DFT results

1. cadmium silicon diphosphide (CdSiP2) [Pna21], bands: hse06, direction: fastest, kelvin: 600, field: 100, length: 50: ensemble Monte Carlo (on r²SCAN's valleys corrected by HSE06) (remark: with couplings borrowed from higher states) μ_e along the field (Monte Carlo, 600 K) 55 cm²/Vs